{"compound": "Fe3VZr2", "space_group": "P63/mmc", "method": "r2SCAN", "remark": "doubtful", "calculated E_gap [eV]": 0.0}
{"compound": "AlAu2Ca", "space_group": "R-3m", "system": "(11-20) facet, 4.5 Å thick layer", "method": "HSE06", "work function Φ [eV]": 3.1}
{"compound": "Au5Ag6Cu", "space_group": "Immm", "system": "(001) surface, 6.0 Å film", "method": "HSE06", "calculated E_gap [eV]": 0.0}
{"compound": "Y2CoNi3Si3Ge", "space_group": "P-4m2", "method": "r2SCAN", "mean atomic volume [Å^3/atom]": 15}
{"compound": "V2GaC", "space_group": "P63/mmc", "system": "Mo substituting for V, 1 in 16", "method": "r2SCAN+rVV10", "average DOS within approximately ±0.4 eV of the Fermi level [states/eV per atom]": 0.554}
{"compound": "Heusler Ni2MgSb", "system": "(110) facet, 4.3 Å thick layer", "method": "LDA", "remark": "doubtful", "average DOS within approximately ±0.2 eV of the Fermi level [states/eV per atom]": 0.680}
{"compound": "NiRu", "space_group": "P3m1", "system": "(11-20) facet, 5.3 Å thick layer", "method": "HSE06", "calculated E_gap [eV]": 0.0}
{"compound": "orthorhombic KCNS", "system": "(010) facet, 16.4 Å thick layer", "method": "LDA", "electron affinity (EA) [eV]": 2.2}
{"compound": "Ag2ZnIn2S5", "space_group": "Cm", "method": "PBEsol", "remark": "without LO-TO splitting", "highest-frequency Γ mode without LO–TO splitting [cm^-1]": 343}
{"compound": "Ag5Au", "space_group": "P-62m", "system": "(10-10) facet, 12.9 Å thick layer", "method": "HSE06", "work function Φ [eV]": 4.1}
{"compound": "InIr4Ca2Ge3", "space_group": "C222", "system": "nickel incorporated on the iridium sublattice (Ni_Ir) (site 1 of 3), 1 out of 12", "method": "PBEsol", "substitution energy E_sub [eV]": 0.4}
{"compound": "In6N2P3As", "space_group": "Cm", "system": "antimony incorporated on the arsenic sublattice (Sb_As), 1 out of 4", "method": "PET-OMat-S+D3(BJ) (machine-learned potential)", "substitution energy E_sub [eV]": 0.5}